Computed values

We ran DFT-PBEsol on AlMoTiC in P3̄m1 (+3% biaxial strain in the (0001) plane, other dimensions held) and found that its wavenumber of the lowest-lying optical phonon at the Brillouin zone centre (negative if imaginary) is 88.66 cm⁻¹. When Zr4As5P3 in Pm is calculated with DFT (LDA), the volume is 17.5 Å³/atom. We ran DFT (LDA) on Cd₂OTe in P3m1 (at 4 GPa) and found that its DOS within ~0.2 eV of E_F is 0.257 states/eV per atom. When Si3GeO8 in R-3 (+1.5% biaxial strain in the (0001) plane) is calculated with DFT-PBEsol, the m_e* is 0.37 mₑ.